First-principles data

Boltzmann equation in PBEsol gives Hf6ON in R-3 (temperature: 300, grain: 20) a mean frequency-normalised phonon broadening at room temperature from Boltzmann transport with the PBEsol functional of 0.33 % and a κC/(κP + κC) at room temperature (PBEsol phonon BTE) of 0.37 %. DFT (r2SCAN) predicts that BaGdCl5 in C2/c has a ΔEf of -2.76 eV/atom. DFT (r2SCAN) gives Ti2NbAl5 in I4/mmm a bulk modulus B0 of 127 GPa. r2SCAN+rVV10 predicts that a (11-2)-oriented yavapaiite-type BaSn(PO4)2 surface has an ionization energy of 7.41 eV.